Calculated properties

compound & symmetry & system & theory & remark & result \\
\hline
Ag2 Al1 Mg1 Sc4 & R$\bar{3}$m & +1.5% strain applied along the [11$\bar{2}$0] axis & PET-OMat-S (machine-learned potential) & - & energy relative to the unstrained cell 1.058 meV/atom; uniaxial stress, positive in tension 1.116 GPa \\
Bi2 Sn1 Zr3 & Cmcm & - & HSE06 & without LO-TO splitting & top optical phonon 200 cm-1 \\